{"compound": "Ge3Si3N8", "space_group": "R3", "method": "PBEsol", "theoretical energy gap [eV]": 3.3}
{"compound": "Nb3WO8", "space_group": "C2/m, no. 12", "system": "under uniaxial strain of +0.75% in the [010] direction", "method": "PBEsol", "theoretical energy gap [eV]": 0.0}
{"compound": "HfTiO4", "space_group": "P2/c", "system": "-0.8% biaxial strain in the (001) plane", "experiment": "HfTiO4 (orthorhombic, Pbcn): optical gap = 3.42 eV (film, annealed, indirect allowed transition, XPS Hf:Ti 0.38:0.62, optical absorption)", "method": "PBE", "theoretical energy gap [eV]": 3.2}
{"compound": "cubic strontium zirconium oxide", "space_group": "Pm-3m, no. 221", "method": "WC", "theoretical energy gap [eV]": 3.3}